YTaAl (space group P4/nmm, tetragonal), (100) surface plane, 4.1-Å-thick slab by HSE12 → electronic density of states near the Fermi level (within about 0.2 eV) 0.370 states/eV per atom
AuZn (space group P2<sub>1</sub>3, cubic), (001) surface plane, 7.5-Å-thick slab by HISS+SOC → calculated band gap 0.00 eV; vs expt.: bulk AuZn (CsCl type, Pm-3m): band gap = 0 eV (a metal, no gap)
CaPd<sub>2</sub>GeSi (space group P4/nmm, tetragonal), neutral Pd monovacancy (VPd) (5-fold site), simulation box of 30 atoms by HSE06 → electronic density of states near the Fermi level (within about 0.4 eV) 0.376 states/eV per atom
ScAlO3 perovskite (space group Pnma), (100) surface, 7.8 Å film by HSE06 → surface energy σ 1.73 J m⁻²
AgTaN<sub>2</sub> (space group I-42d, tetragonal) by PBEsol → m<sub>h</sub>* (harmonic average over directions) 0.871 m_0, polycrystalline shear modulus in the Voigt-Reuss-Hill approximation 18.30 GPa, E<sub>Hill</sub> 52.48 GPa, elastic tensor component C<sub>11</sub> 159.9 GPa, elastic tensor component C<sub>12</sub> 109.8 GPa, elastic tensor component C<sub>13</sub> 116.7 GPa
MnCu<sub>2</sub>Ga (space group Fm-3m, cubic), (110) surface plane, 4.1-Å-thick slab by PBEsol → electronic density of states near the Fermi level (within about 0.2 eV) 0.529 states/eV per atom, largest on-site spin moment 3.799 μB
Pd<sub>2</sub>SeS<sub>3</sub> (space group P2<sub>1</sub>, monoclinic) by rVV10 → lattice constant a 5.768 Å, b-axis length 5.681 Å, c-axis lattice parameter 7.484 Å, density ρ 5.255 g/cm³, mean nearest-neighbour distance 2.260 Å, conventional unit cell angle β 90.64 degrees
Ba2IrO6 (space group Fm-3m), neutral Ba vacancy, 72-atom cell by HSE06 → electronic density of states near the Fermi level (within about 0.4 eV) 0.490 states/eV per atom